Calculated properties

Task: estimate the DFT-PBEsol result for Ga_Mo at the 71° mixed 1/2⟨111⟩ dislocation in cubic Mo (space group Im-3m) (b = 1/2⟨111⟩, ξ ∥ ⟨111⟩, (110) glide plane, defect repeated periodically every 8.1 Å along the line).
Answer: nearest-neighbor distance of Ga in the bulk 2.74 Å and net charge on the gallium atom from Löwdin population analysis, in the bulk -0.84 e